Simulation summary

Au3Ag (P-6m2), (11-20) surface, 5.7 Å film | r2SCAN meta-GGA | mean distance to the nearest neighbour: 2.710 Å | distance between the film's outermost nuclei: 4.207 Å | shortest distance between two atoms: 2.683 Å
trigonal Fr2ThI6 (P-3m1) | DFT (PBEsol) (remark: doubtful) | hole mass (harmonic mean over directions): 1.006 m_e
monoclinic K3BP2 (C2/c), (110) face, 12.3 Å film | r2SCAN meta-GGA | surface energy: 0.27 J/m²
cubic Ta3Sn (Pm-3n), vanadium substitutional on Sn, 1 in 8 | r2SCAN+rVV10+SOC | density of states within about 0.4 eV of the Fermi level: 0.892 states/eV per atom
SrHN (Cmcm), (001) surface, 13.6 Å film | HSE06 hybrid DFT | calculated smallest direct gap: 2.349 eV
tetragonal La5Ga4Al (P4/mmm), (110) face, 10.5 Å film | HSE06 hybrid DFT | work function: 2.77 eV
tetragonal Cs3PtO4 (I4/mmm), F_O, 1 in 16 | r2SCAN meta-GGA | density of states within about 0.4 eV of the Fermi level: 0.847 states/eV per atom
Ca2FeO3Br (P4/nmm), sheet, 2 layers | r2SCAN+D3(BJ) (remark: not the ground state) | density of states within about 0.2 eV of the Fermi level: 0.085 states/eV per atom | spin polarisation near the Fermi level: -24.71 % | largest spin moment on one atom: 3.752 μB
tetragonal Sc3SnO (P4/mbm), (100) face, 9.2 Å film | MGGAC | density of states within about 0.2 eV of the Fermi level: 0.924 states/eV per atom
Pd7Ni5, (100) film, about 11 Å thick, with Cu for the outermost Ni | HSE06 hybrid DFT (remark: doubtful: the cells may be in different spin or electronic states, so their differences needn't come from the stated change) | net moment: 0.54 μB per atom
tetragonal InAlSe2 (I4/mcm) | DFT (PBEsol) | volume: 24.8 Å³ per atom
hexagonal Ba5Al6 (P-6m2), Rb_Ba (5-fold site), 1 in 15 | DFT (PBEsol) | substitution energy: 1.17 eV
orthorhombic SrCa2In2Ge (Cmcm) | optB88-vdW | density of states within about 0.4 eV of the Fermi level: 0.508 states/eV per atom
tetragonal NbNi (P4/mmm), (110) face, 9.6 Å film | r2SCAN meta-GGA | mean distance to the nearest neighbour: 2.618 Å | distance between the film's outermost nuclei: 7.749 Å | shortest distance between two atoms: 2.558 Å
rhombohedral SrNiCuZn (R3m), Cd_Zn, 1 in 8 | r2SCAN meta-GGA | substitution energy: 0.51 eV
KBiO2 (C2/c), (100) surface, 12.8 Å film | DFT-LDA | ionization potential: 5.39 eV
tetragonal Sc6RuCo (I4/mmm), (100) face, 6.7 Å film | r2SCAN meta-GGA | density of states within about 0.2 eV of the Fermi level: 0.945 states/eV per atom | spin polarisation near the Fermi level: 12.01 % | largest spin moment on one atom: 1.356 μB
tetragonal ScAuAg (I4mm) | r2SCAN+SOC | calculated band gap: 0.00 eV
monoclinic KAs2 (C2/m), Ba_K, 1 in 12 | r2SCAN meta-GGA | substitution energy: -0.31 eV
orthorhombic Ga2Al5P7 (Imm2), Al_i^{0}, 28-atom cell | HSE06 hybrid DFT | calculated widest gap near the Fermi level: 1.203 eV | calculated gap between filled and empty levels: 0.000 eV
TaNbW2S8 (P3m1), neutral Li interstitial, 36-atom cell | r2SCAN+rVV10 | density of states within about 0.4 eV of the Fermi level: 0.435 states/eV per atom
β-Ti3Au (Pm-3n), Mn substituting for Ti, 1 in 24 | HSE06 hybrid DFT (remark: doubtful: the cells may be in different spin or electronic states, so their differences needn't come from the stated change) | substitution energy: -0.77 eV
Cu2ZnSnSeTe3 (Cm), (010) surface, 8.5 Å film | DFT (PBEsol) | surface energy: 0.44 J/m²
trigonal La2Y2Lu2O9 (P-3m1), Hf_Y, 1 in 6 | r2SCAN meta-GGA (remark: doubtful: two programs disagree under PBEsol) | net spin moment of the cell: 1 μB